Computed values

We ran PBEsol on an In dopant on a Cd site (next to 1 S and 3 Se) in MgCd5S2Se4 (R3) (on 1 of 10 sublattice sites) and found that its substitutional energy is 0.95 eV.

When a W dopant on a vanadium site in cesium silver vanadium sulfide (Cs2AgVS4) (Fddd) (on 1 of 4 sublattice sites) is calculated with MACE-MPA-0 (machine-learned potential), the substitutional energy is 1.23 eV.

We ran SevenNet-l3i5 (machine-learned potential) on an In dopant on a Zn site (6-fold site) in titanium zinc nitride (Ti3Zn3N) (Fd-3m) (on 1 of 12 sublattice sites) and found that its substitutional energy is 0.70 eV.

When Ta substituting for Ca in CaIrAl4Si2 (P4/mmm) (1 in 4) is calculated with r²SCAN, the substitutional energy is 4.51 eV.

When a Ge dopant on an As site (next to 4 Al) in InAl3As2Sb2 (P3m1) (on 1 of 8 sublattice sites) is calculated with PET-OMat-S+D3(BJ) (machine-learned potential), the substitutional energy is 0.98 eV.

We ran HSE06 on a Zn dopant on a Si site in wurtzite silicon carbide (on 1 of 18 sublattice sites) (remark: doubtful: it includes the strain energy of another functional's geometry) and found that its substitutional energy is 5.38 eV.

We ran MS1 on a Te dopant on an At site in Ca2AgO6At (R3) (on 1 of 4 sublattice sites) (remark: doubtful: it includes the strain energy of another functional's geometry) and found that its substitutional energy is -2.41 eV.

When Sr substituting for Ba in BaMgLa2O5 (Immm) (1 in 5) is calculated with PET-OMAD-S (machine-learned potential), the substitutional energy is 0.12 eV.

When a Si dopant on a Sb site in zirconium palladium antimonide (ZrPd2Sb) (P63/mmc) (on 1 of 8 sublattice sites) is calculated with PBEsol, the substitutional energy is -0.38 eV.

We ran WC on a S dopant on a Cl site (1-fold site) in H4Pb2CuO4Cl2 (P4mm) (on 1 of 4 sublattice sites) (remark: doubtful: it includes the strain energy of another functional's geometry) and found that its substitutional energy is 2.53 eV.

We ran PET-OMat-S (machine-learned potential) on a Ta dopant on a Ca site in Ca2RhAl3 intermetallic (R-3m) (on 1 of 8 sublattice sites) and found that its substitutional energy is 1.01 eV.

We ran PBEsol on Sb substituting for Sn in Rh3BSn (I4/mcm) (1 in 6) and found that its substitutional energy is 0.44 eV.

We ran HSE06 on an Ag dopant on a Cu site in Cu2HgSiS2Te2 (C2) (on 1 of 8 sublattice sites) and found that its substitutional energy is 0.28 eV.

When a Ti dopant on an Al site in aluminum diboride (AlB2) (P6/mmm) (on 1 of 24 sublattice sites) is calculated with r2SCAN+SOC (remark: doubtful), the substitutional energy is -2.85 eV.

When a Ga dopant on a Zn site in silver tetraiodozincate (Ag2ZnI4) (Pmn21) (on 1 of 4 sublattice sites) is calculated with r2SCAN+D4, the substitutional energy is 1.32 eV.

We ran r²SCAN on a Cu dopant on a Pd site in platinum palladium aluminum germanide (PtPd3Al3Ge) (R3) (on 1 of 12 sublattice sites) and found that its substitutional energy is 1.59 eV.

When an Ag dopant on an In site (site 1 of 2) in CrAu12In3 intermetallic (P4/mmm) (on 1 of 6 sublattice sites) is calculated with SOGGA (remark: doubtful: it includes the strain energy of another functional's geometry), the substitutional energy is 0.25 eV.

We ran PET-OMat-S (machine-learned potential) on B substituting for C (next to 3 Ta and 3 V) in TaNbVC2 (R3m) (1 in 14) and found that its substitutional energy is 0.32 eV.

When a Sb dopant on a P site (4-fold site) in barium yttrium manganese phosphide (BaYMn4P4) (P4/mmm) (on 1 of 16 sublattice sites) is calculated with HSE06 (remark: doubtful: it includes the strain energy of another functional's geometry), the substitutional energy is 0.78 eV.

We ran TM on a Cu dopant on a Zn site (site 2 of 2) in mercury zinc telluride (HgZn2Te3) (Cc) (on 1 of 12 sublattice sites) (remark: doubtful: it includes the strain energy of another functional's geometry) and found that its substitutional energy is 1.10 eV.

When a Pb dopant on a Bi site in Zr6RhBi2 intermetallic (P-62m) (on 1 of 6 sublattice sites) is calculated with PBEsol, the substitutional energy is 0.49 eV.

When a Cd dopant on a Hg site (site 3 of 5) in mercury zinc telluride (Hg5ZnTe6) (P3m1) (on 1 of 15 sublattice sites) is calculated with r2SCAN+SOC, the substitutional energy is -0.62 eV.

We ran HSE06 on Pb substituting for Cu in CuCdAlTe3 (Cm) (1 in 6) (remark: doubtful: it includes the strain energy of another functional's geometry) and found that its substitutional energy is 2.02 eV.

We ran PBEsol on Pb substituting for Al (11-fold site) in delta-Pd2Al3 (P-3m1) (1 in 27) and found that its substitutional energy is 1.60 eV.